First-principles data

We ran HSE06 ΔSCF on r²SCAN+rVV10 geometries on a surface N atom (bonded to 2 H, and to C of the adsorbate; accepting an H bond from N, donating an H bond to N; 1.8 Å above the adsorbate-free surface's top heavy atom) beside reacted CO2 (turned into CH2NO2 (with NH2 from the slab, on Al)) on AlN(0001) with 75% NH<sub>2</sub> and 25% NH<sub>3</sub> on the top-layer Al sites (at a coverage of 1.00/nm²) (remark: its lab check passed, but had no case like this; the slab has an unscreened polarization field; the slab's own field lowers the top's lines by roughly 0.55 eV against the substrate's; other products may be lower) and found that its core-level N 1s binding energy (from the vacuum level of the adsorbate-free surface, calibrated to one measured line) is 403.66 eV and its core-level N 1s binding-energy shift (relative to the substrate's own line) is 2.91 eV.
When an N atom (in C4H12N2Si; bonded to 2 C and Si) of reacted SiH2(NMe2)2 (split into C4H12N2Si (on Ir and O), H (on O) and H (on Ir)) on (2×2) phase of fcc-site O on Ir(111) at 1/4 ML coverage (at a coverage of 0.98/nm²) is calculated with PBEsol ΔSCF on r²SCAN+rVV10 geometries (remark: its lab check passed, but had no case like this; other products may be lower), the core-level N 1s binding energy (from the Fermi level, calibrated to one measured line) is 398.40 eV.
We ran r²SCAN ΔSCF on r²SCAN+rVV10 geometries on an N atom (in C2H5N; bonded to 2 C, and to Cu of the surface) of the adsorbed product of the step NMe2* → MeN=CH2* + H* (earlier: NMe2 is adsorbed alone) on uncovered (111) face of copper (at a coverage of 1.14/nm²) (remark: its lab check passed, but had no case like this; the product may have lower forms) and found that its core-level N 1s binding energy (from the Fermi level, calibrated to one measured line) is 399.09 eV.
When a surface N atom (bonded to 3 Si; 2.0 Å below the adsorbate-free surface's top heavy atom) beside reacted acetic acid (split into C2H3O2 (on Si) and H (on N)) on clean β-Si<sub>3</sub>N<sub>4</sub>(10-10) slab (at a coverage of 0.76/nm²) is calculated with PBEsol ΔSCF on r²SCAN+rVV10 geometries (remark: its lab check passed, but had no case like this; other products may be lower), the core-level N 1s binding energy (from the vacuum level of the adsorbate-free surface, calibrated to one measured line) is 403.27 eV and the core-level N 1s binding-energy shift (relative to the substrate's own line) is -0.39 eV.
When a surface N atom (bonded to 2 H and Si, and to Al of the adsorbate; donating an H bond to N; level with the adsorbate-free surface's top heavy atom) beside intact adsorbed AlMe2(OiPr) on NH<sub>2</sub>/H-terminated Si(100)-(2×1) (one of each per dimer, all NH<sub>2</sub> on the same side of the dimer row) (at a coverage of 0.85/nm²) is calculated with PBEsol ΔSCF on r²SCAN+rVV10 geometries (remark: its lab check passed, but had no case like this), the core-level N 1s binding energy (from the vacuum level of the adsorbate-free surface, calibrated to one measured line) is 403.26 eV.
We ran PBEsol ΔSCF on r²SCAN+rVV10 geometries on an N atom (bonded to C and Ta; accepting an H bond from O) of intact adsorbed Ta(NtBu)(NEt2)3 on amorphous Al<sub>2</sub>O<sub>3</sub> with a surface OH density of 7.2 nm⁻² (at a coverage of 0.45/nm²) (remark: its lab check passed, but had no case like this; one small patch, and a learned potential made the glass; the surface is metastable, as it has a lower form; at best metastable, as a reacted form is lower) and found that its core-level N 1s binding energy (from the vacuum level of the adsorbate-free surface, calibrated to one measured line) is 401.27 eV.
We ran r²SCAN ΔSCF on r²SCAN+rVV10 geometries on a surface N atom (bonded to 5 Ta, and to Ga of the adsorbate; 0.5 Å below the adsorbate-free surface's top heavy atom) beside intact adsorbed GaMe3 on distorted cubic TaN(100) without adsorbates (at a coverage of 0.65/nm²) (remark: its lab check passed, but had no case like this; the thin slab distorts; the surface is metastable, as it has a lower form; the slab is probably too thin, so it may be 0.4 eV off) and found that its core-level N 1s binding energy (from the Fermi level, calibrated to one measured line) is 397.70 eV, its core-level N 1s binding-energy shift (relative to the substrate's own line) is -0.72 eV, its initial-state part of the N 1s shift (relative to the substrate's own line) is -0.73 eV and its final-state (screening) part of the N 1s shift (relative to the substrate's own line) is 0.01 eV.
We ran HSE06 ΔSCF on r²SCAN+rVV10 geometries on a surface N atom (bonded to 3 Ga, and to O of the adsorbate; 0.1 Å below the adsorbate-free surface's top heavy atom) beside reacted RuO4 (split into O3Ru (on Ga and N) and O (on Ga)) on bare GaN(10-10) surface (at a coverage of 1.01/nm²) (remark: its lab check passed, but had no case like this; other products may be lower; less sure, as electrons probably drifted into a level that the hole pulls down) and found that its core-level N 1s binding energy (from the vacuum level of the adsorbate-free surface, calibrated to one measured line) is 403.73 eV and its core-level N 1s binding-energy shift (relative to the substrate's own line) is 1.94 eV.